The (Zn_Al + Si_Al) complex in w-AlN (charge +1, spin 1/2, about C1 symmetry, nucleus: N with 3 Al at 1.90 to 1.91 Å and 1 Zn at 2.22 Å, with the most spin) was studied in DD-PBE0 on HSE06 geometries, where its isotropic part of the nitrogen-14 hyperfine tensor equals 17.1 MHz, its ¹⁴N dipolar HFCC A_dip (A∥ = A_iso + 2A_dip) equals 29.4 MHz, its ¹⁴N quadrupole coupling constant e²qQ/h equals 5.36 MHz and its local spin population from Voronoi analysis equals 0.614 electrons.
The (N_i + P_N) complex in wurtzite GaN (charge 0, spin 1/2, about Cs symmetry, nucleus: N with 4 Ga at 1.91 to 1.96 Å, 3.03 Å from the atom with the most spin, mean of 2 alike) was studied in r2SCAN on HSE06 geometries (remark: in a test radical the isotropic part was over 25% off the all-electron value), where its isotropic part of the nitrogen-14 hyperfine tensor equals 10.1 MHz and its ¹⁴N dipolar HFCC A_dip (A∥ = A_iso + 2A_dip) equals 1.30 MHz.
Within DD-PBE0 on HSE06 geometries, the (V_B + N_B) complex in h-BN (at the measured lattice, charge 0, spin 1/2, about Cs symmetry, nucleus: N with 3 B at 1.44 to 1.49 Å, 2.46 Å from the atom with the most spin) is found to have an isotropic part of the nitrogen-14 hyperfine tensor of 9.38 MHz, a ¹⁴N dipolar HFCC A_dip (A∥ = A_iso + 2A_dip) of 1.47 MHz and a local spin population from Voronoi analysis of 0.023 electrons.